DFT results

| compound | space group | system | theory | result |
|---|---|---|---|---|
| Zn2CdMgS4 | P3m1 | 1/1 SL | DFT-LDA | atomic volume 21.0 Å³/atom |
| ZnFeCo2 | P4/mmm | - | GGA-PBEsol | net magnetic moment μ 1.25 Bohr magnetons per atom |
| Cd2Mg2SeTe3 | Pmm2 | - | GGA-PBEsol | electron effective mass 0.11 mₑ |
| PtSe2 | - | 2D form, two monolayers in the same orientation, selenium above selenium | HSE | computed band gap Eg 1.38 eV |
| cubic perovskite ScLaO3 | - | - | r²SCAN | electron effective mass 0.76 mₑ |
| ZrS2 | - | 2D form, two monolayers in the same orientation, sulfur above zirconium | PBE+D3(BJ) | electron affinity (EA) 5.45 eV |
| WSTe | - | 2D form, two monolayers in the same orientation, sulfur above tungsten | HSE | computed minimum vertical band gap 1.072 eV |
| MoS2 | - | 2D form | non-SCC DFTB+LJ (tight binding) | computed band gap Eg 2.14 eV |